DFT results

## ReCo3Ni2 in P-62m, #189
r2SCAN meta-GGA results
bulk modulus: 257 GPa

## Cs2Sc3O2N2 in P21/m
r2SCAN+rVV10 results
density: 2.97 g/cm³
cohesive energy: 5.57 eV/atom
states at Fermi level: 0.20 per eV per atom

## Cu16B16PoS31 in P2, #3
r2SCANh results
calculated band gap: 2.31 eV

## CsPd4Se2Cl4 in I-42m
r2SCAN meta-GGA results
net moment: 0.00 μB per atom